{"compound": "CdZnGe2Sb4", "space_group": "I-4", "system": "on the lattice of CdZnSn2Sb4", "method": "TM", "calculated energy band gap [eV]": 0.00}
{"compound": "SrCoF6", "space_group": "R-3m", "system": "+2.25% uniaxial strain along [1-100]", "method": "DFT-r2SCAN", "c lattice constant [Å]": 6.849, "ρ [g/cc]": 4.260, "mean distance to the closest neighbouring atom [Å]": 1.943, "minimum distance from F to its nearest neighbors [Å]": 1.844, "largest F–ligand distance in the first coordination shell [Å]": 1.848, "average strain perpendicular to the loading direction [%]": -0.730}